Simulation summary

Compound; Theory; Remark; Segregation energy of the defect from the NiAl lattice interior (negative = trapped at the boundary) [eV]
diffusion of the pair of substitutional Cu and a vacancy on Ni sites along the Σ5 (210)[001] symmetric tilt grain boundary in CsCl-type NiAl; RPBE; not checked against measurements; -0.33